DFT results

r2SCAN meta-GGA predicts that an O atom (bonded to 2 In and 1 Zn at 1.91 to 2.08 Å) in amorphous InGaZnO4 (defect-free, quenched sample 3) (remark: such values missed their lab check; a learned potential made the glass) has a nuclear quadrupole coupling constant C_Q of ¹⁷O of 5.89 MHz and an asymmetry parameter of the nuclear quadrupole interaction of 0.45.